Q: What does PET-OMat-S (machine-learned potential) give for Ge5C3 (space group P-43m) (-2% uniaxial strain along [001]) (remark: without LO-TO splitting)?
A: The highest phonon wavenumber at q = 0 (without LO–TO splitting) is 605 1/cm.

Task: estimate the DFT (r2SCAN) result for AlB2-type ScB2 (space group P6/mmm) (remark: without LO-TO splitting).
Answer: highest phonon wavenumber at q = 0 (without LO–TO splitting) 754 1/cm